Simulation summary

| Compound | Symmetry | Theory | Result |
|---|---|---|---|
| Tl2PuBr6 | P-31m | r²SCAN+rVV10 | largest local spin moment inside an integration sphere 4.05 μ_B |
| CeLi<sub>3</sub>Sb<sub>2</sub> | P-3m1, #164 | r2SCAN | largest local spin moment inside an integration sphere 1.06 μ_B |
| NiFeHf<sub>4</sub>P<sub>2</sub> | Pm, #6 | r2SCAN | largest local spin moment inside an integration sphere 1.84 μ_B |
| GaMnSe<sub>3</sub> | C2/m, #12 | r²SCAN+rVV10 | largest local spin moment inside an integration sphere 3.82 μ_B |
| NiNa<sub>2</sub>KO<sub>2</sub> | I4/mmm, #139 | r2SCAN | largest local spin moment inside an integration sphere 0.80 μ_B |
| Gd<sub>2</sub>O<sub>3</sub> | R-3c, #167 | r2SCAN | largest local spin moment inside an integration sphere 6.85 μ_B; altermagnetic stabilisation energy, min E<sub>other</sub> − min E<sub>AM</sub> -2.1 meV per magnetic atom |
| IrRhSr<sub>2</sub>O<sub>6</sub> | C2/m, #12 | r2SCAN | largest local spin moment inside an integration sphere 0.71 μ_B |
| HgNaF<sub>4</sub> | C2/m, #12 | r2SCAN | largest local spin moment inside an integration sphere 0.33 μ_B |
| ZrCrCuSe<sub>4</sub> | Imma, #74 | r2SCAN | largest local spin moment inside an integration sphere 2.95 μ_B; altermagnetic stabilisation energy, min E<sub>other</sub> − min E<sub>AM</sub> -34 meV per magnetic atom |
| RuTl<sub>2</sub>BrCl<sub>5</sub> | Fmm2, #42 | r²SCAN+rVV10 | largest local spin moment inside an integration sphere 1.28 μ_B |
| Fe<sub>2</sub>Cu<sub>2</sub>Ba<sub>3</sub>O<sub>5</sub>Se<sub>2</sub> | I4/mmm, #139 | r2SCAN | largest local spin moment inside an integration sphere 3.59 μ_B |
| FeGeAsO | Pmc21 | r2SCAN | largest local spin moment inside an integration sphere 3.25 μ_B; altermagnetic stabilisation energy, min E<sub>other</sub> − min E<sub>AM</sub> -177 meV per magnetic atom |
| MnLi<sub>2</sub>SiO<sub>4</sub> | Pc, #7 | r²SCAN+U | largest local spin moment inside an integration sphere 4.06 μ_B; altermagnetic stabilisation energy, min E<sub>other</sub> − min E<sub>AM</sub> -3.2 meV per magnetic atom |
| MnZn<sub>2</sub>Se<sub>3</sub> | Cc, #9 | r2SCAN | largest local spin moment inside an integration sphere 4.26 μ_B; altermagnetic stabilisation energy, min E<sub>other</sub> − min E<sub>AM</sub> -1.8 meV per magnetic atom |
| In<sub>2</sub>VTi | P4/mmm, #123 | r2SCAN | largest local spin moment inside an integration sphere 2.40 μ_B |
| Fe<sub>8</sub>Mn<sub>4</sub>Y | I4/mmm, #139 | r2SCAN | largest local spin moment inside an integration sphere 2.81 μ_B |
| Tl2NiCl5 | P4/mmm | r²SCAN+U+rVV10 | largest local spin moment inside an integration sphere 1.10 μ_B |
| IrRuFeV | Pmmm, #47 | r2SCAN | largest local spin moment inside an integration sphere 2.90 μ_B |
| Th2PuN5 | C2/c | r2SCAN | largest local spin moment inside an integration sphere 1.19 μ_B; altermagnetic stabilisation energy, min E<sub>other</sub> − min E<sub>AM</sub> -7.8 meV per magnetic atom |
| MoTl<sub>2</sub>RbBr<sub>8</sub> | P2/m, #10 | r²SCAN+U+rVV10 | largest local spin moment inside an integration sphere 2.15 μ_B |
| Co<sub>6</sub>MgAs<sub>2</sub>P<sub>2</sub> | Amm2, #38 | r2SCAN | largest local spin moment inside an integration sphere 0.71 μ_B; altermagnetic stabilisation energy, min E<sub>other</sub> − min E<sub>AM</sub> -9.1 meV per magnetic atom |
| SnCrCuSe<sub>4</sub> | Imma, #74 | r2SCAN | largest local spin moment inside an integration sphere 2.92 μ_B; altermagnetic stabilisation energy, min E<sub>other</sub> − min E<sub>AM</sub> -28 meV per magnetic atom |
| GdRbS<sub>2</sub> | R-3m, #166 | r²SCAN+rVV10 | largest local spin moment inside an integration sphere 6.97 μ_B |
| Fe4Te3Se | C2 | r²SCAN+rVV10 | largest local spin moment inside an integration sphere 3.05 μ_B |
| K<sub>2</sub>Co(HPO<sub>3</sub>)<sub>2</sub>·2H<sub>2</sub>O | C2/m, #12 | r²SCAN+U | largest local spin moment inside an integration sphere 2.64 μ_B |
| Ti2FeGa | P4/mmm | r2SCAN | largest local spin moment inside an integration sphere 1.99 μ_B |
| TiGa<sub>2</sub>CoO<sub>6</sub> | R3, #146 | r²SCAN+U | largest local spin moment inside an integration sphere 2.57 μ_B |
| FeCr<sub>8</sub>V<sub>2</sub> | C2/m, #12 | r2SCAN | largest local spin moment inside an integration sphere 2.78 μ_B |
| Al<sub>3</sub>Fe<sub>4</sub> | I4/mmm, #139 | r2SCAN | largest local spin moment inside an integration sphere 2.69 μ_B |
| VGaIn<sub>2</sub>O<sub>6</sub> | R3, #146 | r²SCAN+U | largest local spin moment inside an integration sphere 1.54 μ_B |
| VS<sub>4</sub>At | P-1, #2 | r²SCAN+rVV10 | largest local spin moment inside an integration sphere 0.83 μ_B |
| Fe<sub>2</sub>TaB | Cmcm, #63 | r2SCAN | largest local spin moment inside an integration sphere 1.88 μ_B; altermagnetic stabilisation energy, min E<sub>other</sub> − min E<sub>AM</sub> -40 meV per magnetic atom |